Calculated properties

Formula; Symmetry; Case; Functional; Absorption coefficient at 589 nm [per μm]; Limiting solar efficiency of a film 500 nm thick [%]; Electronic permittivity by independent particles; Abbe number
ordered Ca4Hg0.5Zn0.5Fe3Si8O24; C2, monoclinic; gap: HSE06, wavelength: 589, thickness: 500; r²SCAN+U with independent particles and HSE06's gap; 0.00; 0.2; 3.05; 51.1